Simulation summary

With r²SCAN+rVV10, we obtain for Na(110) in contact with ZrO2(100) (polar orthorhombic hafnia type) a metal–substrate distance of 1.46 Å.

Calculations on Pt(001) on Zr-ended SrZrO3(101) (orthorhombic perovskite structure) with r²SCAN+rVV10 yield a metal–substrate distance of 2.17 Å.

Calculations on CuPd(110) in contact with spinel-type ZnGa2O4(001) with r²SCAN+rVV10 yield a metal–substrate distance of 1.67 Å.

Calculations on RuAl(110) in contact with TiSi2(001) (C54 type) with r²SCAN+rVV10 yield a metal–substrate distance of 2.08 Å.

With r²SCAN+rVV10, we obtain for Ir(111) in contact with rutile-type ZnF2(110) a metal–substrate distance of 2.16 Å.

Calculations on Ir(111) in contact with In2O3(01−12) (corundum type) with r²SCAN+rVV10 yield a metal–substrate distance of 2.12 Å.

With r²SCAN+rVV10, we obtain for CuAu(101) on NaCl(110) (rock salt structure) a metal–substrate distance of 2.64 Å.

With r²SCAN+rVV10, we obtain for Pd(001) in contact with Mg-terminated cubic perovskite-type KMgF3(001) a metal–substrate distance of 2.55 Å.

Calculations on Na(110) on SiC(11−20) (4H structure) with r²SCAN+rVV10 yield a metal–substrate distance of 1.95 Å.

Calculations on Pt(111) on TiSi-ended Ti5Si3(10−11) (Mn5Si3 structure) with r²SCAN+rVV10 yield a metal–substrate distance of -1.06 Å.

With r²SCAN+rVV10, we obtain for Ni(111) on Al2SiO5(001) (andalusite structure) a metal–substrate distance of 1.70 Å.

With r²SCAN+rVV10, we obtain for Os(0001) in contact with orthorhombic perovskite-type CaSnO3(001) a metal–substrate distance of 1.50 Å.

With r²SCAN+rVV10, we obtain for Nb(110) in contact with orthorhombic perovskite-type YAlO3(100) a metal–substrate distance of 1.59 Å.

Calculations on Ta(110) in contact with ZrO2(100) (polar orthorhombic hafnia type) with r²SCAN+rVV10 yield a metal–substrate distance of 1.35 Å.

With r²SCAN+rVV10, we obtain for Ta(110) in contact with SrO-terminated cubic perovskite-type SrTiO3(001) (remark: the interface didn't stay intact) a metal–substrate distance of 1.58 Å.

Calculations on Nb(110) in contact with K2NiF4-type Sr2TiO4(001) with r²SCAN+rVV10 yield a metal–substrate distance of 2.39 Å.

Calculations on Au(111) in contact with rutile-type ZnF2(110) with r²SCAN+rVV10 yield a metal–substrate distance of 2.23 Å.

With r²SCAN+rVV10, we obtain for Ir(001) in contact with rhombohedral perovskite-type LaAlO3(10−14) a metal–substrate distance of 2.00 Å.

Calculations on TiAl(101) in contact with HfO2(111) (baddeleyite type) with r²SCAN+rVV10 yield a metal–substrate distance of 1.41 Å.

With r²SCAN+rVV10, we obtain for Ti(0001) in contact with rhombohedral perovskite-type LaAlO3(11−20) (remark: the interface didn't stay intact) a metal–substrate distance of 1.04 Å.

Calculations on Cr(110) in contact with rock salt-type KCl(110) with r²SCAN+rVV10 yield a metal–substrate distance of 2.09 Å.

Calculations on Pd(111) in contact with B-type pentoxide-type Nb2O5(100) with r²SCAN+rVV10 yield a metal–substrate distance of 2.05 Å.

Calculations on TiAl(101) in contact with orthorhombic perovskite-type CaTiO3(001) with r²SCAN+rVV10 yield a metal–substrate distance of 1.19 Å.

Calculations on Tl(0001) in contact with In2O3(0001) (corundum type) with r²SCAN+rVV10 yield a metal–substrate distance of 1.85 Å.